DFT results

## Fe3Pt2Ni3 in P4mm, No. 99, neutral Pt vacancy (next to 8 Fe and 4 Ni), 32-atom simulation cell
r²SCAN+rVV10 results
density of states within about 0.4 eV of the Fermi level: 0.742 states/eV per atom
spin polarisation near the Fermi level: -60.19 %
net spin moment of the cell: 48.1 μB
largest spin moment on one atom: 3.264 μB

## L12 FePd3 in Pm-3m, No. 221, Zr replacing Pd, 1/24 substitution
HSE03 results
density of states within about 0.4 eV of the Fermi level: 0.434 states/eV per atom
spin polarisation near the Fermi level: -28.64 %
net spin moment of the cell: 33.3 μB
largest spin moment on one atom: 3.854 μB